HSE gives ZnCd2MgO4 [Cmmm] (remark: doubtful: it includes the strain energy of another functional's geometry) an enthalpy of mixing ΔH_mix from the Cmmm end members Cd3ZnO4 and Mg3ZnO4 of 85.06 meV/atom.